According to r2SCAN, migration of the Li interstitial in hafnium oxide HfO$_2$ (Pca2$_1$, no. 29) (path: the lowest for long-range travel along one line, charge +1) (remark: not checked against measurements) has a minimum eigenvalue of ΔP$_{ij}$ = P$_{ij}$(saddle) − ⟨P$_{ij}$(ground state)⟩, averaged over orientations, P being the elastic dipole tensor (positive for expansion) of -6.5 eV, a middle eigenvalue of ΔP = P$_{saddle}$ − ⟨P$_{ground}$ state⟩, with ⟨ ⟩ the average over orientations (positive for lattice expansion) of 0.5 eV and a maximum eigenvalue of the elastic dipole difference P$_{saddle}$ − ⟨P$_{gs}$⟩, with ⟨ ⟩ the average over orientations (positive = expansive) of 6.2 eV.
According to B2GP-PLYP-D3(BJ)//ωB97X-D3(BJ), the gas-phase dissociative electron attachment e⁻ + W(OMe)3 → W(OMe)2 + OCH3⁻ (remark: not checked against measurements; a ground state's spin is unsure) has a thermochemical threshold E$_{th}$(0 K) of 2.18 eV.
According to r2SCAN+rVV10, the (31$\bar{4}$0)-plane 180° domain wall of wz-AgI (kinked IDB*, kink spacing 3½ cells, migrating by kink motion) has an Ag mean bond length (domain interior) of 2.821 angstrom, an average length of the bonds formed by Ag at the domain boundary of 2.851 angstrom and a d$_{mean}$(Ag) at the domain-wall-motion transition state of 2.845 angstrom.
According to r2SCAN on r2SCAN+rVV10 geometries, a free-standing (001) film of 6 cation layers cut from polar orthorhombic (Pca21) Hf0.5Zr0.5O2 (polar axis c, Hf and Zr in alternate planes, with 2 × (OH⁻ added on the positive face and H⁺ added on the negative face) per 26 Å² cell, faces named by its polarization as cut) (remark: not checked against measurements) has an energy of the uncleaved crystal above the bulk monoclinic phase (space group P21/c) of 55.3 meV per cation.
At the r2SCAN ΔSCF on r2SCAN+rVV10 geometries level, a surface Al atom (bonded to 6 Ni and 3 Al, and to F of the adsorbate; 0.1 Å above the adsorbate-free surface's top heavy atom) beside reacted WF6 (split into F5W (on Al and Ni) and F (on Al)) on bare NiAl(110) (coverage 1.08 per nm²) (remark: its lab check passed, but had no case like this; other products may be lower) shows an Al 2p3/2 relative binding energy (substrate line set to zero) of 0.51 eV, an Al 2p3/2 initial-state shift vs. the substrate line of 0.50 eV and a final-state (screening) contribution to the Al 2p3/2 binding energy shift from the substrate line of 0.01 eV.
According to HSE06 ΔSCF on r2SCAN+rVV10 geometries, a Zr atom (in Cl3Zr; bonded to 3 Cl, and to O of the surface) of reacted ZrCl4 (split into Cl3Zr (on O) and Cl (on Si)) on dehydrated a-SiO$_2$ (strained, exposed Si sites, 1.4 free OH nm⁻²) (at a coverage of 0.69/nm²) (remark: its lab check passed, but had no case like this; one small patch, and a learned potential made the glass; the surface is metastable, as it has a lower form; its calibration, in a metal, may not carry over; other products may be lower; less sure for a transition metal in a compound) has a Zr 3d5/2 binding energy (referenced to the vacuum level of the adsorbate-free surface, calibrated to one measured line) of 188.53 eV.
According to optB88-vdW//rev-vdW-DF2, SiH$_2$(ads) → SiH(ads) + H(ads) on tetragonal MoSi$_2$(110) (Mo/Si termination) (remark: not checked against measurements) has an energy of reaction with all species adsorbed separately of 0.07 eV.
At the HSE06 on r2SCAN geometries level, an O atom (bonded to 2 Ga and 2 Zn; to 1 In, 1 Ga and 1 Zn without the defect; 3.91 Å from the defect) at interstitial H (charge -1; as a hydroxyl; nearest metals Ga at 2.4 Å, Ga at 2.4 Å, In at 2.6 Å, In at 2.7 Å and In at 2.9 Å) in amorphous InGaZnO$_4$ cooled from the melt at 3 K/ps (remark: such values missed their lab check; a learned potential made the glass; metals trap two of the electrons, and in HSE06 such forms are almost never as stable as charge +1) shows a ¹⁷O QCC (C_Q) of -1.90 MHz.
According to r2SCAN-D4//ωB97X-D3(BJ), the gas-phase dissociative ionization e⁻ + SeCl(OEt) → Se(OEt)⁺ + Cl + 2 e⁻ (remark: not checked against measurements) has a thermochemical threshold E$_{th}$(0 K) of 11.14 eV.
At the CCSD(T)//ωB97X-D3(BJ) level, the gas-phase dissociative ionization e⁻ + IrMeCl2 → IrMeCl⁺ + Cl + 2 e⁻ (remark: not checked against measurements) shows a thermochemical threshold E$_{th}$(0 K) of 12.29 eV.
At the r2SCAN level, O vacancy in the vicinity of the a-InGaZn$_4$O$_7$/a-Al$_2$O$_3$ interface (1.9 Å into the amorphous Al2O3 from interface 1, total charge +2, reaction: H in the O vacancy + H on a nearby anion → the vacancy + H2) (remark: one path at one site in one model; not checked against measurements) shows a reverse reaction barrier of 0.51 eV.
According to ωB97M-V//PBE0-D3(BJ), the gas-phase reaction Al(OH) → Al + OH (remark: not checked against measurements) has a reaction enthalpy for bond cleavage at 298 K of 553.3 kJ/mol, a Gibbs free energy change of the reaction at 298 K and 1 bar of 520 kJ/mol, a Gibbs free energy change of the reaction at 500 K and 1 bar of 496 kJ/mol and a Gibbs free energy change of the reaction at 700 K and 1 bar of 472 kJ/mol.
At the PBEsol at r2SCAN's lattice level, the Pt$_{\mathrm{Si}}$–C$_{\mathrm{i}}$ pair in diamond cubic Si (Fd$\bar{3}$m, no. 227) (charge +1, Cs symmetry, local vibrational mode: the 2nd highest of 2) shows a harmonic mode frequency ω (64-site supercell, Brillouin zone sampled at one point) of 676 1/cm.
According to RPBE on rescaled rev-vdW-DF2 geometries, the NiSi(111) slab with one Ga atom substituted at the Si site 2.5 Å below its Ni/Si-terminated surface (cell edges b₀ < a₀ < c₀) (remark: the same calculation in rev-vdW-DF2 missed its lab check on pure metals) has a reaction energy of Ga-for-Si substitution by GaH$_3$ gas, with 3/2 H$_2$(g) and solid Si as by-products of -0.81 eV and an E$_{seg}$ (vs. equivalent site 4.9 Å deep, negative when this site is preferred) of 0.09 eV.
At the r2SCAN level, S on N's site at the prismatic stacking fault on (11-20) in GaN (P63mc) (with a shift of 1/2[1-101], charge +1) shows a Bader charge of S at the site nearest the fault plane of -1.08 e, a nearest-neighbour distance of S at the site closest to the fault plane of 2.221 angstrom, a Bader charge of S far from the fault of -1.06 e and a d$_{NN}$(S) far from the fault of 2.254 angstrom.
At the PBE0-D3(BJ) level, the gas-phase reaction ZnMe2 + HF → ZnMeF + CH4 shows an absolute value of the TS imaginary frequency of 1016 1/cm, a TS F-H bond distance (cleaving bond) of 1.174 angstrom, a TS Zn-C bond distance (cleaving bond) of 2.116 angstrom, a C···H separation in the TS structure for the nascent bond of 1.402 angstrom and a Zn···F separation in the TS structure for the nascent bond of 2.070 angstrom.
According to r2SCAN, zinc- and hafnium-codoped wurtzite AlN, with 8.33% and 8.33% of cation sites occupied, respectively ((0001) film, -2% epitaxial strain, one Al$_{40}$Zn$_4$Hf$_4$N$_{48}$ SQS supercell) (remark: not checked against measurements) has a longitudinal sound velocity v$_{33}$^D of 9.40 km/s.
According to ωB97M-V/SMD//B3LYP-D4, the rupture of the Si–O bond of the HSQ model compound SiH(OSiH$_3$)$_2$–OSiH$_3$ by the combined action of HF and H$_3$O⁺ in aqueous media (with 3 extra water molecules treated explicitly, 1 mol L⁻¹ preassembled etchant, via an associative pathway) (remark: this method missed its lab check) has an electronic energy of the entrance-channel complex relative to the separated-reactant asymptote of -31.0 kJ/mol, a ΔE$_{el}$(separated reactants → TS1, Si–F formation + 3 H transfers) of 4.1 kJ/mol, an electronic energy change from the separated reactants to the first intermediate (adduct) of -28.0 kJ/mol, an electronic energy of the second reaction intermediate (adduct) measured from the reactants at infinite separation of -28.0 kJ/mol, an E$_{el}$(TS2, Si–O cleavage) − E$_{el}$(separated reactants) of -26.9 kJ/mol and an electronic energy ΔE of the product complex referenced to the free reactants of -45.7 kJ/mol.
At the rev-vdW-DF2 level, the reaction AlH3F* → AlH2F* + H* on Ru(0001) (remark: this method puts whole depositions too far uphill) shows an energy of reaction with all species adsorbed separately of 0.00 eV.
At the PBEsol + dilute-defect thermodynamics level, hafnium antisite on the aluminum site paired with aluminum interstitial in Al$_3$Hf intermetallic (I4/mmm, no. 139) (most stable of the geometries considered, tetragonal D0_22 (tI8) lattice) (remark: not checked against measurements) shows an effective formation energy at 300 °C in the stoichiometric crystal of 2.14 eV, an Arrhenius formation energy at 300 °C in Al-rich material (0.2 at.% excess Al) of 3.59 eV and an Arrhenius formation energy at 300 °C in Hf-rich material (0.2 at.% excess Hf) of 1.34 eV.
According to DLPNO-CCSD(T)/CBS//B3LYP-D4 plus ωB97M-V/SMD solvation with no outer waters, the electrode reaction [SbF$_2$(OH)$_4$]⁻ + 2 H⁺ + 2 e⁻ = [SbF$_2$(OH)$_2$]⁻ + 2 H$_2$O in water (remark: the same calculation in ωB97M-V/SMD missed its lab check; the method's mean absolute error on like measurements is 0.29 V) has a standard reduction potential on the SHE scale of 0.46 V.
At the r2SCAN-D4//PBE0-D3(BJ) level, the gas-phase reaction SnH2(OMe2) → SnH2 + Me2O (remark: not checked against measurements) shows a reaction enthalpy for bond cleavage at 298 K of 68.2 kJ/mol.
At the ωB97M-V//ωB97X-D3(BJ) level, the gas-phase dissociative ionization e⁻ + FeCpH(CO) → FeH(CO)⁺ + Cp + 2 e⁻ (remark: not checked against measurements) shows a thermochemical threshold E$_{th}$(0 K) of 10.78 eV.
According to HSE06 on r2SCAN geometries, a Ga atom (bonded to 4 O; 3.59 Å from the defect) at an O vacancy holding one H (charge -1; as H on metal; the missing O was bonded to 3 In and 1 Zn; nearest metals Zn at 1.9 Å, In at 2.2 Å, In at 2.6 Å, In at 3.1 Å and Zn at 3.7 Å) in amorphous 1:1:2 indium-gallium-zinc oxide (remark: such values missed their lab check; a learned potential made the glass; metals trap two of the electrons, and in HSE06 such forms are almost never as stable as charge +1; includes a lasting rearrangement of the glass) has a quadrupole interaction constant C_Q of the ⁷¹Ga nucleus of -13.8 MHz.
At the r2SCAN level, β-Ga$_2$O$_3$ (C2/m) with substitutional Br_O at a concentration of 3.2×10²¹ cm⁻³ (5.56% of O sites) (periodic array of neutral dopants, site beside 3 Ga (1 of them tetrahedral), at the undoped r2SCAN lattice, no spin-orbit coupling) (remark: the same calculation in HSE06 missed its lab check; forms that distort the whole host were lower) shows a calculated bandgap shift of the undoped host with the same number of added electrons and a uniform compensating background of -0.043 eV, an increase in the optical gap ΔE$_g$,opt (undoped host, equal electron density in jellium) of 1.880 eV, an optical effective mass m*$_{opt}$ of the dopant-free host with as many extra electrons and a uniform neutralizing background of 0.591 m_0 and a bare plasma energy of the jellium-doped host at the same electron density of 2.72 eV.
According to PBE0-D3(BJ)//ωB97X-D3(BJ), the gas-phase dissociative electron attachment e⁻ + TiCl3(acac) → TiCl2(acac) + Cl⁻ (acac: acetylacetonato) (remark: not checked against measurements) has a thermochemical threshold E$_{th}$(0 K) of -0.54 eV.
At the HSE06 level, interstitial As in 3C-SiC (F-43m) (remark: a lower state may be missing; the guest may have taken a host atom's site; this method missed its lab check on levels) shows a 0–0 transition energy for hole capture starting from charge state +1 of 1.17 eV, a d$_{FC}$ (hole capture, initial charge state +1) of 0.41 eV, a ⟨ħω⟩ (h⁺ capture, initial q = +1) of 125 meV, a lower limit of the Huang-Rhys parameter for hole capture at q = +1 of 3.3, a ΔE$_b$ (classical, nonradiative hole capture, q = +1) of 0.36 eV and an emission peak energy for radiative hole capture in charge state +1 of 0.76 eV.
According to r2SCAN+rVV10, the reaction N-H* + Ru(EtCp)2 → N-Ru(EtCp)* + EtCpH (first ligand exchange) on β-Si$_3$N$_4$(0001) terminated with 6.0 NH$_2$ and 6.0 NH groups per nm² (A = 1.50 nm² per surface cell) has a d(H–C) at the TS (bond formed) of 1.33 angstrom, a d(Ru–N) at the TS (bond formed) of 2.21 angstrom, a d(N–H) at the TS (bond cleaved) of 1.42 angstrom, a TS bond length r(Ru–C), shortest of 5 bonds broken in the reaction of 2.15 angstrom, a TS bond length r(Ru–C), longest of 5 bonds broken in the reaction of 2.95 angstrom and a lower bound on the TS imaginary frequency of 1176 1/cm.
According to ωB97M-V/SMD//B3LYP-D4, the aqueous oxidation of the Si-Si bond of SiH(SiH3)2-SiH3 (a cluster model of silicon) by H2O2 with HF (3 further explicit waters, etchant at 1 mol/L, its parts already together, multistep oxidation) (remark: this method missed its lab check; the change with temperature is unreliable) has a largest free energy barrier at 80 °C measured from the reactants or any preceding minimum of 134.4 kJ/mol and a per-bond log10 TST rate (rate in s⁻¹) for 1 M preassociated etchant at T = 80 °C of -7.0.
According to HSE06-D3(BJ)//r2SCAN+rVV10, the reaction Al* + 3 F* + 3 HCl(g) → Al vacancy + AlCl3(g) + 3 HF(g) at a top Al atom (originally bonded to 5 F) on fivefold-coordinated site on the α-AlF$_3$ (01$\bar{1}$2) surface (surface area of 1.92 nm² per cell) (remark: r2SCAN+rVV10 missed its lab check on which materials etch) has a ΔE$_{overall}$ per atom removed of 5.70 eV.
At the r2SCAN with half a core hole level, an O atom (neighbours Ga at 1.85 Å (which has 5 O), Zn at 1.92 Å (4 O), Zn at 1.94 Å (4 O)) in amorphous In-Ga-Zn oxide (In:Ga:Zn = 1:3:2) (defect-free, quenched sample 3, 1 eV broadening, energy scale calibrated to ZnO's measured peak) (remark: not checked against measurements; a learned potential made the glass) shows a σ$_{peak}$ (O K-edge absorption, 1st of 3 peaks) of 1.38 Mb, a σ$_{peak}$ (O K-edge, 2nd of 3 peaks) of 0.55 Mb and a peak absorption cross section σ$_{peak}$ at the oxygen K edge (3rd peak out of 3) of 0.55 Mb.
At the RPBE level, substitutional Sc on Al sites at the Σ5 (310)[001] STGB in L1₂ Al$_3$Sc (solute coverage of 0.95 nm⁻²) (remark: not checked against measurements) shows an E$_{seg}$ (best site, relative to the matching site in bulk Al$_3$Sc, negative if bound) of -1.14 eV.